gaseous Mo(O2CH), name: (formato)molybdenum; ωB97X-D3(BJ); shortest Mo-O distance (center to ligand) 2.053 Å; longest Mo-O distance (center to ligand) 2.649 Å; O-Mo-O angle 55 degrees
clean GaN(10-10) surface with an adsorbed Co_4 cluster, minimum-energy piled-up or vertical arrangement; r²SCAN+rVV10; shortest Co-Co distance within the cluster 2.23 Å; shortest distance to a surface N atom 1.86 Å; net Bader charge on the cluster 0.55 e; net Hirshfeld spin moment on the cluster 8.1 μB; adhesion energy against the free cluster frozen in this shape (positive if bound) 6.16 eV
hcp Ru(10-10) with an ordered adlayer of one O atom per primitive surface cell, cut with its top layer 0.78 Å above the next, primitive surface cell; r²SCAN + Boltzmann transport (remark: this method missed its lab check; the layer's order was imposed; the layer has no moiré or disorder to scatter from); diffuseness 1 - p of electron scattering (share of drift momentum lost, 0 if specular) 0.462; added resistivity times thickness per surface of a thick film (averaged over current directions) 3.12 μΩ cm nm; added resistivity times thickness per surface of a thick film (current along [1-210]) 3.54 μΩ cm nm; added resistivity times thickness per surface of a thick film (current along [0001]) 2.70 μΩ cm nm
aqueous [Cu(CN)(H2O)3], roughly tetrahedral, singlet, ligand bound by 1 C; ligand, in any protonation state: cyanide; B3LYP-D4/C-PCM with no outer waters; highest harmonic wavenumber 3839 cm-1
amorphous In-Ga-Zn oxide (In:Ga:Zn = 10:1:1), In atom (bonded to 6 O; 3.65 Å from the defect) at interstitial H (charge -1; as H on metal; nearest metals In at 1.8 Å, In at 2.1 Å, Ga at 2.9 Å, In at 3.6 Å and In at 3.7 Å); HSE06 on r²SCAN geometries (remark: such values missed their lab check, which had only other elements; a learned potential made the glass; usually not the lowest form at this charge; the sign means little, as η is near 1); quadrupole coupling C_Q of ¹¹⁵In 76 MHz
amorphous InGaZnO4 of low density (4.75 g/cm³), In atom (bonded to 5 O at 2.07 to 2.23 Å), defect-free, quenched sample 2; LAK on r²SCAN geometries (remark: such values missed their lab check, which had only other elements; a learned potential made the glass; the sign means little, as η is near 1); quadrupole coupling C_Q of ¹¹⁵In 192 MHz
monoclinic HfO2 in P21/c, La on Hf's site, charge -1, no free-carrier scattering, 1e20 defects/cm³; r²SCAN + T-matrix and Boltzmann transport (remark: this method missed its lab check on dopants that give free carriers; the host's anharmonic force constants fit less well than usual); mean phonon-defect scattering rate from the mass change alone (1.5 THz) 0.061 ns⁻¹; mean phonon-defect scattering rate from the mass change alone (2 THz) 0.22 ns⁻¹; mean phonon-defect scattering rate from the mass change alone (3 THz) 1.8 ns⁻¹; mean phonon-defect scattering rate from the mass change alone (4 THz) 7.3 ns⁻¹; mean phonon-defect scattering rate from the mass change alone (6 THz) 11 ns⁻¹; mean phonon-defect scattering rate from the mass change alone (8 THz) 9.6 ns⁻¹
adsorbate-free Ge(100) with buckled Ge-Ge dimers in a p(2×2) arrangement, surface Ge atom (bonded to 3 Ge, and to B of the adsorbate; 0.4 Å below the adsorbate-free surface's top heavy atom) beside reacted BCl3 (split into BCl2 (on Ge) and Cl (on Ge)), surface coverage 0.78 nm⁻²; PBEsol ΔSCF on r²SCAN+rVV10 geometries (remark: its lab check passed, but had no case like this; a 3p hole stands in for the 3d one; other products may be lower); core-level Ge 3d5/2 binding energy (from the vacuum level of the adsorbate-free surface, calibrated to one measured line) 33.83 eV; core-level Ge 3d5/2 binding-energy shift (relative to the substrate's own line) 0.01 eV
bulk CsCl-type NiAl, stress-free; r²SCAN+rVV10 (remark: not checked against measurements); lattice constant a 2.857 Å
gaseous SiH(N(CH3)2)3; ωB97X-D3(BJ); dipole moment 1.03 D
the reaction CH2CH* → CH2* + CH* on Ir(111); r²SCAN+rVV10//rev-vdW-DF2 (remark: not checked against measurements); reaction energy (each species adsorbed separately) -0.34 eV
4H-SiC(0001), with one OH on each top Si atom, C atom (bonded to 2 H, C and Al; one of 3 alike) of intact adsorbed AlEt3, coverage 1.02 per nm²; PBEsol ΔSCF on r²SCAN+rVV10 geometries (remark: not checked against measurements; an idealized termination); core-level C 1s binding-energy shift (relative to C bonded to 2 H, C and Al in gaseous AlEt3) -1.76 eV